Relaxed structures from a DFT study of Ga on Al's site near the interface of Al2O3 on Al0.25Ga0.75N(0001)

They can include metastable forms and reference structures, such as a clean host or a free molecule. Learned potentials proposed many of the starting structures, and made any amorphous part.

A periodic cell (Al141Ga113H8N150O158, charge -1, net moment 1 μB), relaxed in HSE06:
570
Lattice="11.037 11.47 0 -11.92 11.47 0 -0.3357 -0.4538 23.5157" pbc="T T T"
N -8.431 12.36 0.021
N 3.047 12.354 0.019
N 5.132 14.65 0.049
N -6.345 14.652 0.049
N 2.527 4.002 0.124
N -0.531 4.797 0.117
N -3.637 5.497 0.076
N 0.799 10.092 0.066
N 2.085 15.467 0.121
N -0.972 16.268 0.11
N -4.079 16.967 0.073
N 0.357 21.564 0.067
N 0.354 1.685 0.206
N 4.708 6.292 0.211
N -4.56 8.596 0.19
N 6.919 8.594 0.19
N -0.087 13.154 0.202
N -3.198 13.87 0.155
N 8.279 13.87 0.158
N 4.268 17.762 0.209
N 1.732 7.084 0.286
N -1.441 7.846 0.329
N -7.533 9.332 0.258
N 3.945 9.329 0.257
N -2.367 10.924 0.327
N 9.113 10.922 0.329
N -5.388 11.636 0.323
N 6.091 11.634 0.322
N 1.292 18.553 0.281
N -1.88 19.316 0.32
Al -6.749 12.931 0.731
Al 4.729 12.93 0.73
Ga 1.739 13.649 0.726
Ga -9.74 13.652 0.727
Ga -1.445 14.481 0.749
Ga -4.573 15.191 0.689
Ga 6.903 15.191 0.691
Ga -1.006 3.009 0.754
Ga 1.218 5.256 0.807
Ga -1.91 6.002 0.811
Ga -4.943 6.766 0.783
Ga -8.915 10.626 0.76
Ga 2.563 10.624 0.761
Ga -0.525 11.342 0.807
Ga -7.602 15.936 0.771
Ga 3.874 15.936 0.767
Ga 0.776 16.725 0.801
Ga -2.349 17.472 0.804
Ga -5.383 18.235 0.784
Al 3.043 19.045 0.847
Ga -0.966 22.812 0.81
Al 3.484 7.575 0.851
Ga 0.352 8.355 0.855
Ga -2.815 9.096 0.899
Ga 8.666 9.092 0.897
Al -5.816 9.838 0.864
Al 5.662 9.836 0.864
Al -3.64 12.191 0.882
Al 7.839 12.189 0.883
Ga -0.089 19.824 0.852
N -0.969 2.972 2.708
N 4.308 4.493 2.729
N -4.962 6.8 2.738
N 6.517 6.8 2.738
N 3.392 7.562 2.737
N -5.825 9.892 2.749
N 5.654 9.892 2.749
N -8.934 10.671 2.721
N 2.545 10.669 2.722
N -0.536 11.373 2.749
N -6.756 12.866 2.674
N 4.724 12.865 2.674
N -9.774 13.642 2.703
N 1.706 13.639 2.701
N -1.41 14.442 2.703
N -4.528 15.198 2.689
N 6.95 15.198 2.69
N 3.867 15.962 2.726
N 2.95 19.032 2.734
N 1.233 5.305 2.76
N -1.873 6.016 2.766
N 0.387 8.309 2.795
N -2.76 9.092 2.815
N 8.72 9.091 2.814
N 10.942 11.373 2.752
N -3.685 12.154 2.759
N 7.795 12.153 2.761
N 0.791 16.774 2.755
N -2.314 17.486 2.76
N -0.055 19.779 2.793
Ga 2.542 3.978 3.346
Ga -7.618 9.367 3.346
Ga 3.862 9.368 3.348
Al -5.425 11.654 3.337
Al 6.055 11.654 3.338
Al -8.485 12.402 3.337
Al 2.995 12.402 3.337
Ga -6.288 14.666 3.319
Ga 5.19 14.666 3.319
Ga 2.101 15.447 3.343
Ga 0.358 1.699 3.356
Ga -0.536 4.749 3.382
Ga -3.654 5.504 3.359
Ga 4.747 6.285 3.354
Al 1.676 7.046 3.377
Ga -1.417 7.809 3.384
Ga -4.532 8.58 3.406
Ga 6.948 8.579 3.406
Ga 0.803 10.118 3.398
Ga -2.321 10.891 3.391
Ga 9.158 10.889 3.393
Ga -0.083 13.17 3.354
Ga -3.19 13.948 3.352
Ga 8.287 13.947 3.354
Ga -0.977 16.219 3.379
Ga -4.092 16.975 3.357
Ga 4.304 17.754 3.351
Al 1.234 18.515 3.374
Ga -1.858 19.276 3.384
Ga 0.361 21.587 3.397
N -5.407 11.648 5.235
N 6.077 11.649 5.238
N 0.306 1.723 5.313
N -2.701 2.477 5.312
N 2.537 3.978 5.298
N -0.557 4.708 5.341
N -3.673 5.545 5.312
N -6.69 6.314 5.307
N 4.79 6.316 5.31
N 1.66 7.037 5.275
N -1.448 7.84 5.334
N -7.647 9.387 5.295
N 3.835 9.387 5.298
N -10.659 10.128 5.341
N 0.82 10.129 5.341
N -2.311 10.839 5.34
N 9.168 10.838 5.345
N -8.524 12.367 5.253
N 2.96 12.367 5.252
N -0.136 13.193 5.31
N -3.143 13.947 5.31
N -6.283 14.685 5.275
N 5.199 14.685 5.276
N 2.097 15.446 5.293
N -0.999 16.177 5.336
N -4.112 17.016 5.31
N 1.217 18.505 5.272
N -1.891 19.306 5.333
N -4.495 8.563 5.356
N 6.985 8.562 5.356
Ga 2.091 2.193 5.945
Al -0.98 2.959 5.946
Ga -4.07 3.734 5.917
Ga 4.314 4.508 5.89
Ga -1.88 6.029 5.921
Al -4.956 6.806 5.91
Al 6.527 6.806 5.911
Ga -8.056 7.581 5.913
Ga 3.425 7.583 5.916
Ga 0.343 8.33 5.938
Al -2.75 9.088 5.931
Al 8.731 9.084 5.933
Ga -5.855 9.868 5.911
Ga 5.628 9.869 5.912
Al -8.934 10.631 5.924
Al 2.546 10.633 5.922
Ga -3.641 12.149 5.918
Ga 7.841 12.15 5.923
Ga -6.751 12.9 5.896
Ga 4.731 12.901 5.898
Ga 1.65 13.663 5.944
Al -1.421 14.431 5.948
Ga -4.512 15.206 5.912
Ga 3.872 15.976 5.889
Ga -2.318 17.493 5.928
Ga -0.1 19.797 5.936
Ga -0.094 -0.081 5.963
Ga 1.217 5.255 5.95
Ga -0.538 11.391 5.962
Ga 0.774 16.721 5.951
N 4.261 4.5 7.829
N -4.953 6.808 7.796
N 6.531 6.807 7.798
N -2.731 9.103 7.827
N 8.75 9.099 7.829
N -8.918 10.607 7.823
N 2.564 10.606 7.819
N -6.77 12.918 7.844
N 4.722 12.918 7.846
N 3.824 15.965 7.827
N -0.06 -0.049 7.92
N 2.052 2.23 7.921
N -0.983 2.909 7.857
N -4.044 3.703 7.868
N 1.245 5.23 7.925
N -1.864 6.017 7.862
N -8.051 7.622 7.862
N 3.43 7.623 7.867
N 0.345 8.32 7.885
N -5.903 9.874 7.855
N 5.584 9.877 7.856
N -0.507 11.419 7.915
N -3.647 12.171 7.869
N 7.844 12.177 7.88
N 1.614 13.695 7.915
N -1.428 14.379 7.856
N -4.494 15.175 7.859
N 0.804 16.693 7.92
N -2.301 17.477 7.87
N -0.101 19.789 7.88
Ga -6.729 6.297 8.417
Ga 4.756 6.299 8.416
Ga -4.524 8.621 8.435
Ga 6.958 8.618 8.441
Al -3.185 13.917 8.446
Ga -6.301 14.707 8.436
Ga 5.181 14.709 8.442
Al 0.325 1.692 8.543
Al -2.733 2.451 8.458
Al 2.565 3.973 8.477
Ga -0.577 4.723 8.504
Ga -3.642 5.527 8.464
Ga 1.675 7.058 8.507
Ga -1.426 7.8 8.505
Al -7.629 9.375 8.469
Al 3.855 9.381 8.466
Ga -10.674 10.094 8.539
Ga 0.805 10.102 8.536
Ga -2.293 10.894 8.505
Ga 9.193 10.886 8.501
Ga -5.43 11.662 8.495
Ga 6.06 11.662 8.497
Ga -8.531 12.391 8.508
Ga 2.958 12.392 8.504
Al -0.118 13.161 8.543
Al 2.124 15.439 8.481
Ga -1.01 16.185 8.533
Ga -4.08 16.99 8.472
Ga 1.229 18.521 8.501
Ga -1.864 19.261 8.511
N -2.703 2.474 10.34
N -6.717 6.275 10.337
N 4.766 6.28 10.336
N -3.176 13.928 10.308
N 2.639 3.984 10.387
N -3.667 5.545 10.41
N -4.545 8.701 10.367
N 6.935 8.698 10.374
N -7.635 9.409 10.366
N 3.857 9.413 10.36
N 9.215 10.885 10.448
N -5.486 11.67 10.446
N -6.335 14.743 10.367
N 5.166 14.746 10.377
N 2.211 15.44 10.379
N -4.111 17.004 10.419
N 0.297 1.687 10.494
N -0.609 4.705 10.474
N 1.69 7.034 10.48
N -1.42 7.769 10.451
N -10.633 10.048 10.504
N 0.849 10.052 10.5
N -2.275 10.895 10.452
N 6.03 11.67 10.454
N -8.565 12.363 10.477
N 2.95 12.353 10.461
N -0.138 13.144 10.479
N -1.037 16.165 10.514
N 1.242 18.507 10.451
N -1.863 19.229 10.456
Ga -4.071 3.725 10.913
Ga 1.227 5.206 10.891
Ga -4.523 15.176 10.913
Ga 0.807 16.671 10.938
Al -1.025 2.939 11.043
Al 4.37 4.563 10.985
Ga -4.982 6.868 10.951
Ga 6.505 6.864 10.963
Ga -8.003 7.588 10.972
Ga 3.495 7.602 10.968
Ga -2.738 9.119 11
Ga 8.746 9.106 10.999
Al -5.895 9.906 10.983
Al 5.593 9.91 10.993
Ga -6.807 12.986 11.022
Ga 4.7 12.98 11.021
Al 3.928 16.028 11
Ga 2.078 2.233 11.064
Ga 0.338 8.268 11.143
Al -8.93 10.601 11.113
Al 2.559 10.605 11.104
Ga -3.662 12.169 11.066
Ga 7.842 12.16 11.055
Ga 1.651 13.683 11.053
Al -1.491 14.377 11.076
Ga -0.101 19.721 11.146
Ga -1.944 6.02 11.169
Ga -11.98 11.289 11.187
Ga -0.506 11.305 11.18
Ga -2.38 17.472 11.184
H -3.769 12.112 12.6
H 7.869 12.199 12.594
O 1.146 4.999 12.723
O -4.868 7.349 12.711
O 6.601 7.355 12.727
O -6.15 9.883 12.726
O 5.326 9.914 12.733
O -4.675 14.863 12.738
O 1.078 16.667 12.742
O -7.618 7.472 12.775
O 3.873 7.496 12.772
O -2.404 8.968 12.821
O -7.208 13.49 12.84
O -1.83 14.227 12.789
O 6.935 14.888 12.752
O -7.238 16.234 12.756
O 4.295 16.22 12.765
O -2.859 20.444 12.822
O -1.069 2.99 12.869
O -8.882 10.794 12.914
O 2.6 10.767 12.899
O 4.435 13.455 12.856
O 1.869 2.432 12.989
O -2.466 6.124 13.007
O 0.236 7.888 13.045
O -0.242 10.738 12.987
O 1.631 13.687 12.956
O -2.91 17.602 13.011
O -0.68 22.213 12.999
O -0.198 19.386 13.055
Al -3.317 7.657 13.55
Al -6.269 14.858 13.626
Ga 0.164 14.924 13.594
Al 5.299 14.876 13.626
Al -3.761 19.126 13.565
Al 0.514 3.563 13.665
Al -6.162 8.258 13.686
Al 5.325 8.303 13.694
Al -2.71 2.866 13.766
Al 3.981 6.06 13.795
Al 0.833 6.386 13.782
Al -7.307 10.704 13.829
Al -3.291 14.303 13.777
Al 3.488 17.494 13.802
Al 0.466 17.903 13.817
Al -0.898 9.217 13.943
Al 4.158 10.739 13.858
Al -1.348 20.671 13.936
Al 3.028 13.545 13.984
Al -8.606 13.619 13.984
Al -10.336 11.159 14.204
Al 1.155 11.173 14.163
O -0.361 5.389 14.613
O 8.279 12.753 14.618
O 2.402 6.181 14.654
O -4.507 8.552 14.749
O -3.271 12.723 14.661
O -0.765 16.981 14.663
Al -2.142 5.72 14.794
O 6.962 8.571 14.76
O 5.151 11.849 14.836
O -6.401 11.861 14.816
Al -2.558 17.191 14.786
O 1.989 17.717 14.779
O -6.361 6.754 14.881
O 5.102 6.782 14.911
O -7.24 9.283 14.871
O 4.248 9.301 14.877
O 3.773 14.945 14.858
O -7.766 14.975 14.857
O -1.889 7.612 14.994
O 2.743 12.077 14.998
O -8.843 12.169 15.015
O -2.888 15.444 15.036
O -2.362 19.108 14.997
O 0.446 0.81 15.076
O -2.413 3.965 15.071
O 0.748 9.668 15.119
O -1.998 10.214 15.115
O 9.495 10.202 15.115
O 0.032 12.294 15.059
O -5.203 14.376 15.062
O 6.315 14.378 15.077
O 0.33 21.134 15.149
Al -1.738 11.945 15.226
Al 9.739 11.92 15.269
O 0.832 3.36 15.402
Al -4.893 12.526 15.442
Al 6.641 12.553 15.438
O -3.947 5.845 15.535
O 0.477 14.865 15.465
O -4.398 17.333 15.537
Al -3.466 9.539 15.833
Al 8.029 9.535 15.836
Al -4.976 7.226 15.989
Al 6.509 7.243 16.006
Al -3.952 4.138 16.193
Al -4.4 15.619 16.17
Al -0.129 4.743 16.332
Al -0.534 16.226 16.33
Al 2.351 6.345 16.427
O -4.249 10.973 16.416
O 7.312 11.013 16.415
Al -7.425 12.217 16.355
Al 4.118 12.2 16.373
Al 1.899 17.811 16.527
Al 0.554 1.936 16.564
Al -7.458 9.016 16.561
Al 4.03 9.019 16.562
Al 0.121 13.419 16.558
Al -7.566 15.323 16.594
Al 3.924 15.309 16.598
O 2.506 8.1 16.734
O -1.162 1.284 16.794
O -1.732 5.702 16.837
O -8.978 8.103 16.805
Al 0.987 9.124 16.767
O -1.591 12.753 16.766
O -2.177 17.172 16.83
Al 0.55 20.605 16.799
O 0.747 6.12 16.903
Al -1.84 7.48 16.91
Al -2.286 18.948 16.917
O -3.495 8.175 16.981
O -5.782 12.798 17.032
O 5.744 12.804 17.042
O 0.308 17.558 17.048
O -3.941 19.655 16.997
O -8.108 13.734 17.148
O 3.395 13.708 17.144
O -6.179 7.923 17.217
O 5.305 7.934 17.227
O -5.985 15.875 17.225
O 5.505 15.871 17.236
O 3.276 5.115 17.292
O -0.669 8.775 17.304
O 3.978 10.646 17.317
O -7.532 10.652 17.301
O 2.856 16.561 17.331
O -1.112 20.248 17.309
O -0.203 3.414 17.562
O -0.67 14.882 17.558
O -2.974 3.705 17.682
O -3.43 15.171 17.665
Al -4.766 11.749 17.925
Al 6.748 11.748 17.935
Al -2.303 13.853 17.934
Al -1.856 2.386 17.966
O -10.415 12.806 18.016
O 1.074 12.809 18.017
O -9.907 9.825 18.388
O 1.567 9.81 18.36
Al -2.394 5.251 18.568
O -3.431 12.564 18.626
Al -2.834 16.71 18.555
O 8.056 12.579 18.666
Al -8.65 13.709 18.827
Al 2.806 13.693 18.808
O -1.751 7.124 18.878
Al -6.409 7.582 18.946
Al 5.066 7.58 18.949
O -2.191 18.591 18.876
Al -1.2 9.206 18.979
Al -6.025 16.012 19.042
Al -1.639 20.669 18.989
O -5.582 10.71 19.098
O 5.914 10.707 19.096
Al -10.402 11.396 19.12
Al 1.078 11.385 19.107
Al 5.451 16.014 19.053
O 2.11 3.597 19.226
Al 2.929 5.225 19.247
O -2.796 10.017 19.228
O 8.687 10.019 19.228
Al -7.401 10.571 19.216
Al 4.094 10.567 19.222
O -0.635 10.922 19.186
O 1.659 15.053 19.235
O -1.074 22.389 19.202
Al 0.282 3.365 19.341
O -6.815 5.921 19.328
O 4.653 5.916 19.306
O -7.727 8.735 19.279
O 3.742 8.73 19.272
Al -0.172 14.827 19.333
Al 2.503 16.671 19.27
O 1.689 6.568 19.37
O 1.283 18.032 19.412
O -0.915 2.063 19.495
O -0.834 4.845 19.511
Al 1.944 8.372 19.527
O -8.521 12.001 19.481
O 2.959 11.988 19.478
O -1.376 13.529 19.48
O -7.129 14.666 19.537
O 4.336 14.672 19.537
O -1.283 16.306 19.515
Al 1.513 19.838 19.535
O -3.949 5.12 19.583
Al -2.081 11.861 19.558
Al 9.409 11.862 19.577
O -4.393 16.587 19.576
Al -0.18 6.577 19.696
Al -4.375 9.609 19.73
Al 7.112 9.598 19.73
Al -0.604 18.035 19.672
O -4.988 8.018 19.813
O 6.488 8.012 19.816
O 0.121 8.433 19.96
O -0.312 19.892 19.953
O -10.34 11.136 21.033
O 1.141 11.122 21.023
O 0.546 3.531 21.225
O 3.044 5.042 21.181
O -7.497 10.536 21.199
O 3.986 10.526 21.197
O -5.212 13.473 21.23
O 6.265 13.473 21.229
O 0.097 14.985 21.223
O 2.614 16.489 21.19
O 2.046 8.59 21.349
O -2.642 11.997 21.287
O 8.843 11.997 21.3
O -9.431 8.603 21.354
O -8.516 13.677 21.433
O 2.962 13.664 21.436
Al -6.698 14.33 21.423
Al 4.774 14.327 21.419
O 5.352 16.145 21.436
O -6.131 16.15 21.436
O -2.55 3.765 21.483
Al -3.894 5.043 21.52
O -0.666 6.291 21.463
O -4.251 9.675 21.502
O 7.234 9.669 21.501
Al 2.741 11.84 21.549
O -2.994 15.236 21.481
Al -4.335 16.513 21.514
O -1.098 17.759 21.452
O -3.467 6.842 21.613
O -6.659 7.558 21.609
O 4.819 7.555 21.606
O -1.461 9.196 21.628
Al 0.471 9.517 21.63
Al -8.738 11.849 21.555
O -3.905 18.31 21.609
O -1.896 20.666 21.619
Al 0.033 20.992 21.63
Al -0.891 4.467 21.712
Al -1.332 15.938 21.698
Al 2.238 3.559 21.755
Al -4.86 7.992 21.759
Al 6.621 7.988 21.761
Al -3.594 13.509 21.775
Al 7.881 13.508 21.778
Al 1.791 15.013 21.75
Al 4.465 5.811 21.86
Al -7.808 8.927 21.906
Al 3.667 8.919 21.906
Al 4.029 17.28 21.856
Al -1.857 7.459 22.017
Al -2.738 10.395 22.022
Al 8.745 10.39 22.025
Al -2.289 18.924 22.006
H 0.013 1.209 22.703
H -0.428 12.68 22.698
H 1.367 6.654 22.783
H -5.697 11.162 22.814
H 5.783 11.16 22.814
H 0.922 18.124 22.778
